HSE06 on r²SCAN geometries gives a Zn atom (bonded to 4 O; 3.31 Å from the defect) at interstitial H (charge -1; as H on metal; nearest metals Zn at 1.6 Å, Zn at 1.8 Å, Ga at 2.5 Å, Zn at 3.1 Å and Zn at 3.3 Å) in amorphous 1:3:6 indium-gallium-zinc oxide (remark: such values missed their lab check; a learned potential made the glass; usually not the lowest form at this charge) a ⁶⁷Zn NQCC (C_Q) of 18.8 MHz.
ωB97X-D3(BJ) gives the transition state of the gas-phase protolysis Ti(N(CH3)2)2Cl2 + HCOOH → Ti(N(CH3)2)2(HCOO)Cl + HCl (singlet path) a forming H–Cl bond length of 1.39 Å and a MBO of the forming H–Cl bond of 0.74.
LAK on r²SCAN geometries predicts that an In atom (bonded to 5 O; 3.93 Å from the defect) at interstitial H (charge +1; as a hydroxyl; nearest metals In at 2.5 Å, In at 2.7 Å, In at 2.7 Å, In at 2.8 Å and In at 2.9 Å) in amorphous oxide of In and Ga in the atomic ratio 2:1 (remark: such values missed their lab check, which had only other elements; a learned potential made the glass; the sign means little, as η is near 1) has a C_Q(¹¹⁵In) of 158 MHz.
optB88-vdW//rev-vdW-DF2 gives the reaction NiCp(NO)* → Ni(cyclo[CCHCHCHCH])(NO)* + H* on Ni/Si-terminated NiSi(111) precovered with 2.6 Si per nm² (1.16 nm² cell) (remark: the same calculation in rev-vdW-DF2 missed its lab check on clean surfaces' barriers; it binds differently on the clean surface) a transition-state destabilization relative to the clean surface, both energies referenced to the gas (positive = less stable) of 0.46 eV.